First-principles data

| Crystal | Symmetry | Case | Method | Remark | Result |
|---|---|---|---|---|---|
| antiperovskite Ba3SnO | - | +1.5% uniaxial deformation along [001] | DFT-r2SCAN | without LO-TO splitting | ω_max(Γ) 173 1/cm |
| WSnS4 | Cm | - | MACE-MPA-0 (machine-learned potential) | doubtful: it includes the strain energy of another functional's geometry | ΔH_f -0.32 eV/atom |